Calculated properties

## K2LiMnO4 in C2/m, monoclinic
r2SCAN+U results
rms displacement along one axis at 0 K (K): 0.062 Å
rms displacement along one axis at 0 K (Li): 0.082 Å
rms displacement along one axis at 0 K (Mn): 0.042 Å
rms displacement along one axis at 0 K (O): 0.069 Å

## magnesium germanium phosphide (MgGeP2) in P-4m2, tetragonal
r²SCAN results
energy of formation: -0.33 eV per atom

## MgSbAsO6 in P-31c, trigonal
r²SCAN results
highest phonon frequency: 755 cm-1
highest longitudinal phonon frequency at gamma: 755 cm-1
mean phonon frequency: 429 cm-1
Debye temperature of the mean phonon frequency: 823 K
widest phonon gap: 8 cm-1
zero point energy: 79.8 meV/atom

## Cu2MnCr3Se8 in R-3m, rhombohedral
r²SCAN results
mean phonon frequency (Cu): 140 cm-1
mean phonon frequency (Mn): 202 cm-1
mean phonon frequency (Cr): 216 cm-1
mean phonon frequency (Se): 157 cm-1